DFT results

According to r2SCAN with HSE06's shift, a-ZTO (Zn:Sn = 66:34) (remark: a learned potential made the glass) has an index of refraction at 633 nm of 2.096.
According to r2SCAN with HSE06's shift, a-Hf-Al-Nb-O (cation ratio Hf:Al:Nb = 55:40:5) (remark: a learned potential made the glass) has a calculated E_Tauc of 4.51 eV and an index of refraction at 633 nm of 1.959.
At the r2SCAN+rVV10 level, a-Zn-Sn-W-O (cation ratio Zn:Sn:W = 47:33:20) (remark: a learned potential made the glass) shows a mass density of 6.257 g/cm³, an elastic modulus (E) of 82.7 GPa, a mean cationic coordination number ⟨CN⟩ of 4.99, an average bond length of 1.981 angstrom and a formation energy of -1.83 eV per atom.
According to DFT (r2SCAN), Fe-P-Hf amorphous alloy (17 at.% P and 8 at.% Hf, balance Fe) (remark: a learned potential made the glass) has a mass density of 8.102 g/cm³, a mean number of nearest neighbours of 12.3, an average bond length of 2.609 angstrom and a formation energy of -0.163 eV per atom.
At the r2SCAN+rVV10 level, a-Hf-La-Ti-O (cation ratio Hf:La:Ti = 65:19:16) (remark: a learned potential made the glass) shows a mass density of 7.985 g/cm³, an elastic modulus (E) of 129 GPa, a mean cationic coordination number ⟨CN⟩ of 6.49, an average bond length of 2.176 angstrom and a formation energy of -3.69 eV per atom.
At the DFT (r2SCAN) level, a-Hf-Ti-Nb-O (cation ratio Hf:Ti:Nb = 44:30:26) (remark: a learned potential made the glass) shows a DC dielectric constant of 20.8.
According to DFT (r2SCAN), a-Hf25.5Si7Sr6.2O41.7N19.6 (remark: a learned potential made the glass) has a DC dielectric constant of 16.9.
According to r2SCAN+rVV10, a-La33.9Y9O42.9N14.3 (remark: a learned potential made the glass) has a mass density of 5.840 g/cm³, an elastic modulus (E) of 70.2 GPa, a mean cationic coordination number ⟨CN⟩ of 5.58, an average bond length of 2.421 angstrom and a formation energy of -3.03 eV per atom.
According to r2SCAN+rVV10, a-Hf-Nb-Al-La-O (cation ratio Hf:Nb:Al:La = 52:23:14:11) (remark: a learned potential made the glass) has a mass density of 7.154 g/cm³, an elastic modulus (E) of 122 GPa, a mean cationic coordination number ⟨CN⟩ of 6.12, an average bond length of 2.106 angstrom and a formation energy of -3.46 eV per atom.
At the r2SCAN+rVV10 level, a-Si-Al-O (cation ratio Si:Al = 53:47) (remark: a learned potential made the glass) shows a mass density of 2.539 g/cm³, an elastic modulus (E) of 82.8 GPa, a mean cationic coordination number ⟨CN⟩ of 4.16, an average bond length of 1.703 angstrom and a formation energy of -3.03 eV per atom.
According to r2SCAN with HSE06's shift, a-Te-Ge-Se (41 at.% Ge and 9 at.% Se, balance Te) (remark: a learned potential made the glass; this method failed a lab check: Tauc gap, between like materials) has a calculated E_Tauc of 0.411 eV.
According to r2SCAN+D3, a-As-Sb-Te-Se-Ge (23 at.% Sb, 21.3 at.% Te, 19.7 at.% Se and 10 at.% Ge, balance As) (remark: a learned potential made the glass) has a formation energy of -0.00380 eV per atom.
At the DFT (r2SCAN) level, amorphous Zn58Sn31Mg11 oxide (remark: a learned potential made the glass) shows a DC dielectric constant of 13.8.
At the r2SCAN with HSE06's shift level, a-S-Sb-As (38 at.% Sb and 7 at.% As, balance S) (remark: a learned potential made the glass) shows an index of refraction at 1550 nm of 2.917.
According to r2SCAN with HSE06's shift, amorphous Zn40In34Sn26 oxide (remark: a learned potential made the glass) has an index of refraction at 633 nm of 2.101.
At the r2SCAN with HSE06's shift level, a-Al-Zr-Hf-O (cation ratio Al:Zr:Hf = 61:31:8) (remark: a learned potential made the glass) shows a calculated E_Tauc of 5.48 eV and an index of refraction at 633 nm of 1.899.
At the DFT (r2SCAN) level, W-Nb-Ta amorphous alloy (32 at.% Nb and 11 at.% Ta, balance W) (remark: a learned potential made the glass) shows a mass density of 14.72 g/cm³, a mean number of nearest neighbours of 12.8, an average bond length of 2.944 angstrom and a formation energy of 0.296 eV per atom.
According to r2SCAN with HSE06's shift, a-Si-Ba-Al-O (cation ratio Si:Ba:Al = 53:35:12) (remark: a learned potential made the glass) has a calculated E_Tauc of 5.99 eV and an index of refraction at 633 nm of 1.636.
At the r2SCAN+rVV10 level, a-SiN0.639 (2.290 g/cc) (remark: a learned potential made the glass) shows an elastic modulus (E) of 137 GPa, a mean number of nearest neighbours of 3.50, an average bond length of 1.977 angstrom, a formation energy of -0.538 eV per atom and a P of -5.1 GPa.
According to r2SCAN+D3, a-Te-Sb (17 at.% Sb, balance Te) (remark: a learned potential made the glass) has a formation energy of 0.0557 eV per atom.
According to r2SCAN+rVV10, a-(Ti0.69Zr0.31)O2 (remark: a learned potential made the glass) has a mass density of 4.410 g/cm³, an elastic modulus (E) of 130 GPa, a mean cationic coordination number ⟨CN⟩ of 6.04, an average bond length of 2.016 angstrom and a formation energy of -3.41 eV per atom.
At the r2SCAN+rVV10 level, amorphous Si50P25Ti25 oxide (remark: a learned potential made the glass) shows a mass density of 2.535 g/cm³, an elastic modulus (E) of 61.0 GPa, a mean cationic coordination number ⟨CN⟩ of 4.26, an average bond length of 1.677 angstrom and a formation energy of -2.86 eV per atom.
According to r2SCAN with HSE06's shift, a-Si31.1B7.3O38.8N22.8 (remark: a learned potential made the glass) has a calculated E_Tauc of 5.43 eV and an index of refraction at 633 nm of 1.655.
According to r2SCAN+D3, a-Se-Ge-Sb (14 at.% Ge and 9 at.% Sb, balance Se) (remark: a learned potential made the glass) has a formation energy of -0.0895 eV per atom.
At the r2SCAN with HSE06's shift level, a-Ge-S-Te (30 at.% S and 23 at.% Te, balance Ge) (remark: a learned potential made the glass; this method failed a lab check: Tauc gap, between like materials) shows a calculated E_Tauc of 0.605 eV.
At the DFT (r2SCAN) level, a-Se-Ge-Te (21 at.% Ge and 11 at.% Te, balance Se) (remark: a learned potential made the glass) shows a DC dielectric constant of 9.15.
According to r2SCAN with HSE06's shift, a-Sn-Si-Zn-O (cation ratio Sn:Si:Zn = 49:30:21) (remark: a learned potential made the glass) has an index of refraction at 633 nm of 1.879.
At the DFT (r2SCAN) level, amorphous Ta80Ni20 (remark: a learned potential made the glass) shows a mass density of 15.34 g/cm³, a mean number of nearest neighbours of 12.5, an average bond length of 2.897 angstrom and a formation energy of 0.0474 eV per atom.
According to r2SCAN+rVV10, a-Ga-Mg-Zn-Sn-O (cation ratio Ga:Mg:Zn:Sn = 43:22:22:13) (remark: a learned potential made the glass) has a mass density of 5.164 g/cm³, an elastic modulus (E) of 114 GPa, a mean cationic coordination number ⟨CN⟩ of 4.78, an average bond length of 1.973 angstrom and a formation energy of -2.06 eV per atom.
According to r2SCAN+rVV10, a-In-W-Sn-O (cation ratio In:W:Sn = 80:13:7) (remark: a learned potential made the glass) has a mass density of 6.878 g/cm³, an elastic modulus (E) of 93.8 GPa, a mean cationic coordination number ⟨CN⟩ of 5.66, an average bond length of 2.113 angstrom and a formation energy of -1.87 eV per atom.
At the r2SCAN+rVV10 level, a-La-Hf-O (cation ratio La:Hf = 61:39) (remark: a learned potential made the glass) shows a mass density of 7.340 g/cm³, an elastic modulus (E) of 100 GPa, a mean cationic coordination number ⟨CN⟩ of 6.49, an average bond length of 2.341 angstrom and a formation energy of -3.75 eV per atom.
According to r2SCAN with HSE06's shift, a-Te-Ge-Sb (25 at.% Ge and 20 at.% Sb, balance Te) (remark: a learned potential made the glass; this method failed a lab check: Tauc gap, between like materials) has a calculated E_Tauc of 0.559 eV.